At the LDA level, Ta2Mo2O11 (space group R-3m) (+2.25% [11-20] uniaxial strain, lateral dimensions fixed) (remark: doubtful) shows a directional harmonic mean hole mass ⟨1/mh*⟩⁻¹ of 2.241 m_e.